Simulation summary

- amorphous form of InGaZnO$_4$, Ga atom (bonded to 5 O; 3.71 Å from the defect) at interstitial H (charge +1; as a hydroxyl; nearest metals Ga at 2.5 Å, Zn at 2.6 Å, Zn at 2.7 Å, In at 2.7 Å and Zn at 3.1 Å): r2SCAN (remark: not checked against measurements; a learned potential made the glass; without the cell's charged background, about 0.2 eV higher per unit of positive charge; with the core hole its sign may differ) Ga 1s binding energy shift without final-state effects, relative to the Ga average in the defect-free film 0.11 eV, initial-state Ga 1s core-level binding energy shift relative to the same atom in the defect-free structure 0.04 eV